| Formula | Symmetry | Case | Functional | Result |
|---|---|---|---|---|
| CsScCl3 | Pm-3m | - | GGA-PBEsol | density of states within about 0.4 eV of the Fermi level 0.494 states/eV per atom; shear modulus (Hill average) 21.63 GPa; Young's modulus (Hill average) 54.87 GPa; elastic constant C11 82.14 GPa; elastic constant C12 18.24 GPa; elastic constant C44 16.58 GPa |
| ordered Ge0.125Si0.875 | R3 | arsenic on the germanium site (As_Ge), 1 in 4 | DFT-LDA | density of states within about 0.4 eV of the Fermi level 0.195 states/eV per atom |
| TaNbWP3 | P3m1 | Pb substituting for Ta, 1 in 4 | GGA-PBE | density of states within about 0.4 eV of the Fermi level 0.444 states/eV per atom |
| VSnO4 | Cmmm | - | LAK | density of states within about 0.4 eV of the Fermi level 0.046 states/eV per atom; spin polarisation near the Fermi level 100 %; largest spin moment on one atom 1.019 μB |
| PbGe2 | P-6m2 | - | GGA-PBEsol | density of states within about 0.4 eV of the Fermi level 0.248 states/eV per atom |
| Cu2Sb-type MnAlGe | P4/nmm | Si substituting for Ge, 12.5% Si | GGA-PBEsol | density of states within about 0.4 eV of the Fermi level 0.568 states/eV per atom; spin polarisation near the Fermi level -37.89 %; net spin moment of the cell 14.29 μB; largest spin moment on one atom 1.816 μB |
| TiTaC2 | R-3m | phosphorus on the carbon site (P_C), 1 in 14 | AM05 | density of states within about 0.4 eV of the Fermi level 0.311 states/eV per atom |
| Ru4IrCu3Al6 | Amm2 | - | r²SCAN | density of states within about 0.4 eV of the Fermi level 0.450 states/eV per atom |